DFT results

## SnSiC [P3̄m1]
HSE12s results
remark: doubtful
theoretical smallest direct gap: 0.302 eV

## Pd₅Sn₇ [I4mm], uniaxial [100] strain of -4.5%, laterally clamped
r²SCAN results
lowest optical phonon at the zone centre (negative if imaginary): 55.79 cm⁻¹

## ordered W₀.₆₂₅Mo₀.₃₇₅ [P4̄m2]
EAM (force field) results
remark: without LO-TO splitting
top optical phonon: 315 cm-1

## TaWS₂Se₂ [P3m1]
r²SCAN+D3(BJ) results
theoretical band gap: 0.00 eV